* intermetallic MgRhNiIn (space group #216): r²SCAN+rVV10 density of states within about 0.2 eV of the Fermi energy 0.533 states/eV per atom, average Fermi velocity 4.592 10⁵ m/s
* Ti2Sn3SSe9 (space group P1): MS-PBEl density of states within about 0.4 eV of the Fermi energy 0.329 states/eV per atom
* Ca6Si2NF (space group #225): HSEsol+SOC calculated energy gap 0.63 eV
* La4Sn2O (space group I4/mmm), (100) surface, 4.8 Å film: HSE12s electron work function 2.81 eV
* SnGeTe4 (space group #82): PET-MAD-S 1.6+D3(BJ) (machine-learned potential) formation energy -0.09 eV/atom
* K2SCl4Br2 (space group #87): r2SCAN formation energy -1.10 eV/atom
* 3R-MoS2 (space group #160), substitutional As impurity at the S site (As_S) (site 1 of 2), As doping level: 5.56%: HSE06+D3(BJ) calculated maximum gap around the Fermi energy 0.877 eV, calculated gap between the highest occupied and lowest unoccupied levels 0.000 eV
* ZnIn2Se4 (zinc indium selenide), nanosheet: LDA (remark: doubtful) electron work function 6.51 eV